Within PBE+D3(BJ), neutral interstitial H (H_i) in hexagonal NbS2 (niobium disulfide) [P63/mmc, hexagonal] (in the niobium-rich limit, using a cell of 24 atoms) is found to have a defect formation energy of -0.48 eV.
The (110) surface of GdYN2 [P4/mmm] (9.8 Å film) was studied in DFT (LDA), where its calculated band gap equals 0.00 eV.
tetragonal Ta2CP [P4/mmm, tetragonal] was studied in DFT (LDA), where its density of states within about 0.4 eV of the Fermi level equals 0.456 states/eV per atom and its energy of mixing from TaC and TaP in the Fm-3m structure equals 358.2 meV/atom.
A neutral C vacancy (VC) (site 2 of 3) in monoclinic Nb2Hf3C5 [C2/m, monoclinic] (30-atom host supercell) was studied in DFT-PBEsol (remark: doubtful: it relaxed to a cell whose proportions differ from the given one's by over 8%), where its density of states within about 0.4 eV of the Fermi level equals 0.288 states/eV per atom.
Experimentally, EuO (Fm-3m) has a work function of 2 eV. Within DFT-r2SCAN, the (110) surface of EuO [Fm-3m] (5.3 Å film) is found to have a work function of 2.30 eV.
monoclinic SnHfGe2O8 [Cm, monoclinic] was studied in DFT-PBE, where its energy of formation equals -1.99 eV/atom.
Within DFT (LDA), a freestanding sheet of monoclinic BiSb3Se3Te3 [Cm, monoclinic] (layer count 1) is found to have a calculated smallest direct gap of 0.881 eV.
A neutral Zn vacancy (VZn) (site 1 of 2) in tetragonal ordered ZnSi0.5Ge0.5As2 [I-4, tetragonal] (40-atom cell, μi = μi(pure element)) was studied in PET-MAD-S 1.6+D3(BJ) (machine-learned potential), where its defect formation energy equals 2.03 eV.
WIrRu2O8 [P2/m] was studied in DFT-PBEsol (remark: doubtful: it includes the strain energy of another functional's geometry), where its energy of mixing from WRu3O8 and WIr3O8 in the P2/m structure equals 0.043 meV/atom.
The (11-20) face of rhombohedral CoRh [R-3m, rhombohedral] (d_slab = 6.6 Å) was studied in DFT-PBE, where its surface energy equals 2.20 J/m2.
The (11-20) face of L11 CuPt [R-3m, rhombohedral] (d_slab = 5.4 Å) was studied in DFT-PBEsol (remark: doubtful), where its density of states within about 0.2 eV of the Fermi level equals 0.679 states/eV per atom.
Within DFT (LDA), a neutral Sn vacancy (VSn) (site 3 of 4) in triclinic ordered Si0.5Sn0.5 [P1, triclinic] (32-atom host supercell) is found to have a mean outward shift of the defect site's first shell of neighbours of -0.529 Å and a largest shift of a host atom of 0.607 Å.
A neutral vanadium vacancy (Vac_V) in hexagonal VMoS2Se2 [P-6m2, hexagonal] (24-atom cell, μi = μi(pure element)) was studied in DFT-r2SCAN (remark: doubtful: it includes the strain energy of another functional's geometry), where its defect formation energy equals 5.90 eV.
Within DFT-PBE, the (001) surface of TiAu4 [I4/m] (5.9 Å film) (remark: doubtful: it includes the strain energy of another functional's geometry) is found to have a surface energy of 1.57 J/m2.
A neutral S vacancy (VS) (next to 1 Ta and 2 Zr) in monoclinic ZrTaS4 [P2/m, monoclinic] (24-atom host supercell) was studied in DFT (LDA), where its density of states within about 0.4 eV of the Fermi level equals 0.450 states/eV per atom.
In experiments on bulk AlAs (F-43m), the smallest direct gap is 3.13 eV (Gamma-Gamma). Within r²SCAN+rVV10, the (110) face of zinc-blende aluminum arsenide [F-43m, cubic] (d_slab = 4.1 Å) is found to have a calculated smallest direct gap of 2.495 eV.